Computed values

- AgCuZnGeTe4(001) surface (I-4), terminated by half a layer of Te over ZnGe: r2SCAN+rVV10 work function 4.84 eV
- copper(II) perrhenate (CuRe2O8) (P-1): r2SCAN+rVV10 site moments (Cu) 0.71 μB